DD-PBE0 on HSE06 geometries predicts that La on Zr's site next to a vacancy of O in monoclinic ZrO2 [P21/c] (charge -2, spin 1/2, on the O site with 3 Zr at a mean 2.09 Å, about C1 symmetry, nucleus: Zr with 7 O at 2.11 to 2.26 Å, 3.27 Å from the atom with the most spin) (remark: not checked against measurements) has an e²qQ/h (⁹¹Zr) of -16.5 MHz.
r²SCAN molecular dynamics predicts that the recoil ejection of GeF from the surface of clean Ge(100)-p(2×2) buckled-dimer surface after addition of 12.5 F atoms per nm² (GeF launched outward along the surface normal as a whole with 5.754 eV, one trajectory, 2 Ge-Ge and 2 Ge-F bonds to the substrate, Ge 1.73 Å under the highest atom, 1.28 nm² surface cell, 0 K) has a ΔPE at 15.71 fs of 0.99 eV, a ΔPE at 33.33 fs of 2.38 eV, a ΔPE at 52.95 fs of 2.70 eV, a ΔPE at 75.83 fs of 2.83 eV, a ΔPE at 98.71 fs of 3.01 eV and a ΔPE at 121.6 fs of 3.26 eV.
HSE06 hybrid DFT predicts that Rh on Mo's site in 3R-MoS2 [R3m] has a distance between Rh and its nearest neighbor S in the +1 charge state of 2.31 angstrom, a Rh off-site displacement, q = +1 of 0.27 angstrom, a distance between Rh and its nearest neighbor S in the 0 charge state of 2.26 angstrom, a Rh off-site displacement, q = 0 of 0.49 angstrom, a distance between Rh and its nearest neighbor S in the -1 charge state of 2.26 angstrom and a Rh off-site displacement, q = -1 of 0.58 angstrom.
rev-vdW-DF2//r²SCAN+rVV10 predicts that the reaction H2S(g) → S(surface) + H2(g) on S-adsorbed Nb(110) (θ = 3.3 S/nm², initially adsorbate-free surface) (surface area of 0.92 nm² per cell) (remark: r2SCAN+rVV10 missed its lab check) has an average reaction energy from zero to this coverage of -3.38 eV.
r2SCAN meta-GGA gives a Ti–N defect pair (Ti$_{\mathrm{Hf}}$–N$_{\mathrm{i}}$) in monoclinic hafnium(IV) oxide (N↑ − N↓ equivalent to 1 μB at q = -2 and 0 μB at q = -3, higher-lying local minimum at q = -2) (remark: one charge is never the lowest (negative U); the same atoms are lower as another defect; this method missed its lab check) a transition level ε(2-/3-) measured from the VBM of 2.17 eV and a transition level ε(2-/3-) measured down from the CBM of 2.42 eV.
rev-vdW-DF2 with spin-orbit coupling gives parallel-stacked bilayer MgBr$_2$ (AbC AbC) (stacking sequence read from the bottom up, capital letters denote anions) (remark: not checked against measurements) a valence band edge E$_v$ at the zone centre relative to the vacuum above the top surface of -7.308 eV, a VBM weight on layer 1 from the bottom of 50 %, a VBM weight on layer 2 from the bottom of 50 %, a Γ-point CB edge position vs. top vacuum level of -2.945 eV, a fraction of the CBM state localized on layer 1 from the bottom of 50 % and a fraction of the CBM state localized on layer 2 from the bottom of 50 %.
ωB97X-D3(BJ) gives gaseous Ti(NMe2)3(O2CH) (name: tris(dimethylamido)(formato)titanium) a narrowest N–Ti–O angle of 91 degrees, a widest N–Ti–O angle of 150 degrees and an oxygen–titanium–oxygen angle of 59 degrees.
HSE06 ΔSCF on r²SCAN+rVV10 geometries predicts that a Cl atom (in Cl3Si; bonded to Si, and to Zn of the surface) of reacted SiCl4 (split into Cl3Si (on S and Zn) and Cl (on Zn)) on bare zinc-blende ZnS(110) (adsorption density 0.82 nm⁻²) (remark: its lab check passed, but had no case like this; other products may be lower) has a binding energy E$_b$ of the chlorine 2p3/2 level with respect to the vacuum level of the surface without adsorbates (calibrated to one measured line) of 205.22 eV.
rev-vdW-DF2 predicts that CF$_3$C(O)CO* dissociation to CC(CF$_3$)O* + O* at the (100) surface of iridium (remark: not checked against measurements) has a reaction energy E$_{rxn}$, non-interacting separate adsorbates of 0.01 eV.
DFT (PBEsol) gives interstitial C at the Σ5 (310)[001] symmetric tilt grain boundary in bcc Mo (one C atom per 0.31 nm² of boundary, pulled along its normal at 0 K with the lateral lattice held, 52-site bicrystal 5.2 Å across at its narrowest with boundaries 13 Å apart) (remark: not checked against measurements; too small to tell from the scatter between runs) a relative change in ideal tensile strength σ$_{max}$ from the clean-boundary value of 8.7 %.
r²SCAN ΔSCF on r²SCAN+rVV10 geometries gives an N atom (in H8NSi3; bonded to 3 Si, and to Cu of the surface) of reacted trisilylamine (split into H8NSi3 (on Cu) and H (on Cu)) on pristine copper (100) substrate (adsorption density 0.99 nm⁻²) (remark: its lab check passed, but had no case like this; other products may be lower) an E$_B$(N 1s) (E$_F$ = 0, calibrated to one experimental line) of 397.88 eV.
DD-PBE0 gives B on a lattice site of the Σ5 (210) symmetric tilt boundary with [001] tilt axis in diamond-cubic Si (charge -1e, solute coverage 1/0.99 nm⁻²) (remark: not checked against measurements; no finite-size charge correction) an impurity segregation energy from substitutional solution in bulk silicon, energetically most favourable site (negative if bound) of -0.16 eV.
harmonic transition-state theory on optB88-vdW//rev-vdW-DF2 gives the surface reaction cyclo[C(CH$_3$)(NCH$_3$)N(CH$_3$)SiH](ads) → SiHN(C(CH$_3$)(NCH$_3$))(CH$_3$)(ads) on Ni(111) (remark: the same calculation in rev-vdW-DF2 missed its lab check on barriers) a decadic logarithm of the forward rate coefficient in s⁻¹ at 200 °C of 9.7, a decadic logarithm of the forward rate coefficient in s⁻¹ at 300 °C of 10.2, a decadic logarithm of the forward rate coefficient in s⁻¹ at 400 °C of 10.5 and a lg(k$_{rev}$/s⁻¹) at 300 °C of 3.0.
RPBE + transition-state theory with r²SCAN vibrations gives Mo vacancies on Si-terminated MoSi$_2$(112) (C11b) (terminating atoms displaced, lowest energy found at the periodicity of the truncated bulk) (remark: the same calculation in r2SCAN missed its lab check on pure metals' adatoms; its lowest form is Si vacancy plus Mo vacancy plus Si adatom; a lower path may exist; a lower form of the defect may exist; may depend on the cell's size; may not be converged with the cell's size; this form of the face wouldn't be stable in equilibrium; an unusually large prefactor, for which the harmonic approximation is untested) a decimal logarithm of the defect diffusivity in cm²/s for surface migration along [11$\bar{1}$] at 300 °C of -35.9, a log10 of the surface mass-transport diffusivity δD (cm³/s) at 100 °C along [11$\bar{1}$], stoichiometric crystal of -78.3, a log10 of the surface mass-transport diffusivity δD (cm³/s) at 300 °C along [11$\bar{1}$], stoichiometric crystal of -53.1 and a log10 of the surface mass-transport diffusivity δD (cm³/s) at 400 °C along [11$\bar{1}$], stoichiometric crystal of -46.1.
r2SCAN meta-GGA gives As_Si–H complex near the interface of HfO$_2$/SiO$_2$ on Si$_{0.75}$Ge$_{0.25}$(001) strained to Si (3.1 Å into Si$_{0.75}$Ge$_{0.25}$ from interface 1 (top (001) face of Si$_{0.75}$Ge$_{0.25}$, in contact with SiO$_2$)) (remark: one site in one model; shallow levels aren't counted; the passivant doesn't stay bonded at the defect) a charge state with the lowest formation energy at every Fermi level in the Si$_{0.75}$Ge$_{0.25}$ gap of 0.00 e.
r2SCAN meta-GGA gives a Ga atom (neighbours O at 1.86, 1.91 and 1.92 Å; nearest metal Ga at 2.92 Å; 2.04 Å from the defect) with the most spin in its sphere at an O vacancy holding one H (charge 0; as H on metal; the missing O was bonded to 2 Ga and 1 Zn; nearest metals Ga at 1.8 Å, Ga at 2.0 Å, Zn at 2.4 Å, Ga at 3.6 Å and Ga at 3.6 Å) in amorphous Ga-Zn oxide (Ga:Zn = 2:1) (remark: a learned potential made the glass; it may ionize in a larger cell; this form is never the stable one in HSE06) a N$_s$↑ − N$_s$↓ in the atom's PAW sphere of 0.199 electrons, a n$_p$↑ − n$_p$↓ within the atomic PAW sphere of 0.115 electrons and an on-site d spin population (PAW sphere) of -0.002 electrons.
r2SCAN meta-GGA gives the oxygen vacancy with an added hydrogen atom near the interface of Al$_2$O$_3$ deposited on Al$_{0.25}$Ga$_{0.75}$N(0001) (amorphous Al$_2$O$_3$ on Al$_{0.25}$Ga$_{0.75}$N(0001) (Ga face), interface no. 1, 0.8 Å from the interface into the Al$_2$O$_3$) (remark: one site in one model; a nearby site is lower; a lower state of another sort isn't counted; a lower structure may be missing; not checked against measurements) a H passivation (binding) energy vs. interstitial H at 4.8 Å depth in amorphous Al$_2$O$_3$, E$_F$ − E$_V$ = E$_g$/2 in Al$_{0.25}$Ga$_{0.75}$N, positive if bound of 0.30 eV.
HSE06 hybrid DFT gives a Si dangling bond backed by two Si and one O, with the dangling-bond Si swapped for Sb, near the HfO$_2$ interface on Si(001) (0.6 Å deep in Si, interface 2, bottom Si(001)/HfO$_2$ interface) (remark: one site in one model) a total spin magnetisation in charge state -1 of 1 μB, a shortest bond length of the Sb atom, to Si, charge state -1 of 2.547 angstrom, an IAO atomic charge of Sb for the defect in charge state -1 of 0.13 e and a maximum Hirshfeld spin moment on a single atom (Sb), charge state -1 of 0.61 μB.
r²SCAN+rVV10 gives H-adsorbed Ag(111) (θ = 3.5 H/nm², initially adsorbate-free surface) (surface area of 0.86 nm² per cell) a mean QTAIM charge of added hydrogen bonded to 3 neighbouring Ag in an fcc hollow of -0.23 e and a mean hydrogen–silver bond length for added hydrogen bound to 3 silver atoms in a face-centered cubic hollow site of 1.909 angstrom.
r2SCAN meta-GGA gives an O atom (bonded to 3 In and 1 Ga; 2.90 Å from the defect) at an O vacancy holding two H (charge 0; as two H on metals; the missing O was bonded to 1 In and 2 Ga; nearest metals Ga at 2.0 Å, Ga at 2.1 Å, In at 2.4 Å, In at 2.9 Å and Ga at 3.6 Å) in amorphous In-Ga mixed oxide with a molar In-to-Ga ratio of 2:1 (remark: such values missed their lab check; a learned potential made the glass; the sign means little, as η is near 1) an oxygen-17 quadrupolar coupling C_Q of 3.34 MHz and an electric field gradient asymmetry parameter of 0.90.
G0W0@ωB97X-D3(BJ)//ωB97X-D3(BJ) gives gaseous Mo(PhEt)(CO)3 (name: tricarbonyl(ethylbenzene)molybdenum) (remark: not checked against measurements) a binding energy of occupied level 13 counted down from the HOMO, degenerate levels counted once of 15.0 eV, a binding energy of occupied level 14 counted down from the HOMO, degenerate levels counted once of 15.1 eV, a binding energy of occupied level 15 counted down from the HOMO, degenerate levels counted once of 15.6 eV, a binding energy of occupied level 16 counted down from the HOMO, degenerate levels counted once of 16.4 eV, a binding energy of occupied level 17 counted down from the HOMO, degenerate levels counted once of 17.6 eV and a binding energy of occupied level 18 counted down from the HOMO, degenerate levels counted once of 17.9 eV.
r²SCAN ΔSCF on r²SCAN+rVV10 geometries gives a surface O atom (bonded to H and 2 La, and to Ti of the adsorbate; 0.1 Å above the adsorbate-free surface's top heavy atom) beside the adsorbed product of the step O-H* + Ti(NMe2)4 → O-Ti(NMe2)3* + HNMe2 on hydroxylated hexagonal La$_2$O$_3$(0001) with a surface OH concentration of 10.0 × 10¹⁴ cm⁻² (adsorption density 0.83 nm⁻²) (remark: its lab check passed, but had no case like this; one of several forms of this termination; the surface is metastable, as it has a lower form; the substrate's O line converged slowly; the product may have lower forms) an initial-state contribution to the O 1s core-level shift relative to the substrate peak of 1.33 eV.
r²SCAN on r²SCAN+rVV10 geometries gives a Pca2_1 Hf$_{0.5}$Zr$_{0.5}$O$_2$ (111) slab in vacuum (6 cation layers) (polar axis c, Hf and Zr in alternate planes, with 1 × (OH⁻ added on the positive face and H⁺ added on the negative face), doped with 2 La for Hf and 1 O vacancy per 45 Å² cell, dopants in the outermost cation layer at the polarization's positive face) (remark: the same calculation in r2SCAN+rVV10 missed its lab check; the doped film is only metastable with the dopants in the middle) a segregation energy, E(La at site) − E(La at slab centre) of -1.356 eV per La.
PBEsol (partly with r²SCAN force constants) + T-matrix and Boltzmann transport predicts that C-site Li in zincblende carborundum (q = +1, spin moment 2 μB, Li relaxed off-site into an interstitial-vacancy-like configuration, defect density 1e20 cm⁻³, without phonon-carrier scattering) (remark: the same calculation in r2SCAN missed its lab check on dopants that give free carriers; the defect's scattering is probably a little low; leaves out scattering by the defect's spin or reorientation; may not be converged in the phonon mesh; from a small supercell, whose images affect the defect strongly; rough, as an atom is too loosely held to be harmonic; sensitive to a small gap between the defect's levels) has a κ$_L$ reduction at 300 K of 84 % and an additional thermal resistivity at 300 K of 11 m K/kW.